Computed values

DFT-PBEsol predicts that ferroelectric orthorhombic Hf₀.₅Zr₀.₅O₂ (space group Pca21) with 1.56% of the anion sites occupied by S (stress-free, one quasi-random Hf16Zr16O63S cell, uniform polarization reversal with oxygen crossing the cation planes, through Pbcm) (remark: not checked against measurements) has a switching barrier of 135.3 meV per formula unit, an energy of the reversed state relative to the start, with the dopants left in place of 0.7 meV per formula unit and a spontaneous polarization (half the charge switched along c) of 64.0 μC/cm².
DFT-HSE06 gives Zr_Ga in Ga1 P1 (charge -1, spin 1, about Td symmetry, nucleus: Ga with 4 P at 2.36 Å, 6.69 Å from the atom with the most spin, mean of 12 alike) (remark: the isotropic part lacks core polarization) an isotropic ⁶⁹Ga hyperfine coupling a of 3.59 MHz and an axial ⁶⁹Ga hyperfine coupling b (A∥ = a + 2b) of 0.07 MHz.
DFT-PBEsol gives the band of the bend of OH bonded to Al (mixed with the motion of the slab's own bonds; the lower in wavenumber of 2 such; one mode per cell) at the reacting site before the step Al-O-H* + HfCl4 → Al-O-HfCl3* + HCl (earlier: AlMe3 monomer binds at O-H and loses Me as CH4, then H2O replaces the grafted group's Me with OH, releasing CH4 (twice)) on alpha-cristobalite SiO₂ (101) surface carrying 4.9 × 10¹⁴ single silanols/cm² (1.6 nm² cell) (remark: not checked against measurements; less sure, as it couples to atoms that were held) an infrared intensity (per cell, field normal to the surface) of 0.1 km/mol.
DFT-HSE06 predicts that Y on Hf's site in HfO2 (Pca21) (charge +1, spin 1, about C1 symmetry, nucleus: Hf with 7 O at 2.05 to 2.21 Å, 4.2 Å from the atom with the most spin) (remark: a lower, rearranged state exists; the defect's images may have set the spin's place; the electron may be partly the host's own; the isotropic part lacks core polarization) has a principal ¹⁷⁷Hf hyperfine value (smallest in size) of -10.6 MHz, a principal ¹⁷⁷Hf hyperfine value (middle in size) of -11.4 MHz and a principal ¹⁷⁷Hf hyperfine value (largest in size) of -12.0 MHz.
DFT-r2SCAN predicts that an O atom (bonded to 2 In and 1 Zn; 2.95 Å from the defect) at an O vacancy with one H 2.3 Å away (charge +1; as H on metal; the missing O was bonded to 1 In, 1 Ga and 2 Zn; the metals nearest to the vacant site are Ga at 2.0 Å, Zn at 2.2 Å, Zn at 2.4 Å, In at 3.0 Å and Ga at 3.1 Å) in amorphous InGaZnO₄ (remark: not checked against measurements; a learned potential made the glass; without the cell's charged background, about 0.2 eV higher per unit of positive charge; with the core hole its sign may differ) has an initial-state O 1s binding-energy shift (relative to its element's mean in the defect-free film) of -0.86 eV and an initial-state O 1s binding-energy shift (relative to the same atom without the defect) of 0.20 eV.
DFT-r2SCAN predicts that an O atom (bonded to 1 Ga and 3 Zn; 3.12 Å from the defect) at an O vacancy with one H 2.4 Å away (charge -1; as H on metal; the missing O was bonded to 1 Ga and 3 Zn; the metals nearest to the vacant site are Zn at 1.6 Å, Ga at 1.8 Å, Zn at 2.0 Å, Zn at 2.5 Å and Zn at 3.5 Å) in a-GaZnO (Ga:Zn = 1:2) (remark: not checked against measurements; a learned potential made the glass; metals trap two of the electrons, and in HSE06 such forms are almost never as stable as charge +1; without the cell's charged background, about 0.2 eV higher per unit of positive charge; with the core hole its sign may differ) has an initial-state O 1s binding-energy shift (relative to its element's mean in the defect-free film) of 0.14 eV and an initial-state O 1s binding-energy shift (relative to the same atom without the defect) of -0.12 eV.
DFT-HSE06 predicts that Ta on Al's site in InAl3P4 (P-43m) (an ordered alloy) has a highest stable charge of 2 e and a lowest stable charge of 0.00 e.
HSE06 ΔSCF on r2SCAN geometries gives a Ga atom (neighbours O at 1.83, 1.83 and 1.84 Å; H at 1.67 Å; nearest metal Ga at 2.98 Å; 1.67 Å from the defect) at an O vacancy holding one H (charge +1; as H on metal; the missing O was bonded to 3 Ga; nearest metals Ga at 1.9 Å, Ga at 2.2 Å, Ga at 2.5 Å, Ga at 3.4 Å and Ga at 3.4 Å) in a-InGaO (In:Ga = 1:5) (remark: not checked against measurements; a learned potential made the glass; includes a lasting rearrangement of the glass; without the cell's charged background, about 0.2 eV higher per unit of positive charge) a core-level Ga 2p binding-energy shift (relative to its element's mean in the defect-free film) of -0.01 eV.